optB88-vdW run on MgZrRu4 (F-43m) finished: density of states N(E) averaged over approximately E_F ± 0.2 eV = 1.212 states/eV per atom
PBEsol run on CuAlTe2 (copper aluminum ditelluride) (R3m, No. 160) finished: density of states N(E) averaged over approximately E_F ± 0.2 eV = 0.095 states/eV per atom
r²SCAN run on Ba2Cu3S5 (Cmmm, No. 65), biaxially strained by +3% in the (001) plane finished: density of states N(E) averaged over approximately E_F ± 0.2 eV = 0.365 states/eV per atom, strain energy = 20.19 meV/atom, direction-averaged in-plane stress σ_ip (positive for tension) = 4.195 GPa
r²SCAN run on TaNb2Au6 (R-3m), at 6 GPa finished: density of states N(E) averaged over approximately E_F ± 0.2 eV = 0.266 states/eV per atom
r²SCAN run on MgAu2Al (Fm-3m, No. 225) finished: density of states N(E) averaged over approximately E_F ± 0.2 eV = 0.252 states/eV per atom, mean Fermi speed = 13.62 10⁵ m/s, direction-averaged Drude plasma frequency = 8.600 eV, (ρλ)_avg over directions = 9.216 10⁻¹⁶ Ω m²
LDA run on ZrW2Mo2C5 (P3m1, No. 156), cell parameters taken from TaW2Mo2C5 finished: density of states N(E) averaged over approximately E_F ± 0.2 eV = 0.373 states/eV per atom
PBEsol run on ordered Ti2Se0.5S0.5 (P-6m2, No. 187) (remark: doubtful: the average over energy may be far from the value at the Fermi level itself, and can even change the other way) finished: density of states N(E) averaged over approximately E_F ± 0.2 eV = 0.627 states/eV per atom
TPSS run on Lu4NO3 (Pm-3m, No. 221), cell parameters taken from Sc4NO3 finished: density of states N(E) averaged over approximately E_F ± 0.2 eV = 0.229 states/eV per atom
r²SCAN run on Co3Ni (Pm-3m, No. 221), 1.5 GPa finished: density of states N(E) averaged over approximately E_F ± 0.2 eV = 0.756 states/eV per atom, mean Fermi speed = 3.788 10⁵ m/s, spin polarization P close to the Fermi level = -67.10 %, maximum atom-resolved spin moment = 1.962 μB
OFR2 run on TaMoRu3Pt3 (P-6m2) finished: density of states N(E) averaged over approximately E_F ± 0.2 eV = 0.589 states/eV per atom
PBEsol run on TiCrRu5Ir (Amm2, No. 38), 16 GPa finished: density of states N(E) averaged over approximately E_F ± 0.2 eV = 0.968 states/eV per atom
rev-vdW-DF2 run on Si4C3Ge (Pmm2), +2% biaxial strain in the (001) plane finished: density of states N(E) averaged over approximately E_F ± 0.2 eV = 0.104 states/eV per atom, direction-averaged in-plane stress σ_ip (positive for tension) = 5.569 GPa